| Formula | Symmetry | Theory | Result |
|---|---|---|---|
| Sr7Cu44As23 | Fm-3m | r2SCAN | strontium 4d density of states at the Fermi energy per eV per strontium atom 0.14; copper 3d density of states at the Fermi energy per eV per copper atom 0.18; arsenic 4s density of states at the Fermi energy per eV per arsenic atom 0.019; arsenic 4p density of states at the Fermi energy per eV per arsenic atom 0.59 |
| CuH3Sr | Cmc21 | r2SCAN | mean Bader charge on strontium atoms 1.50 e; mean Bader charge on copper atoms 0.12 e; mean Bader charge on hydrogen atoms -0.54 e |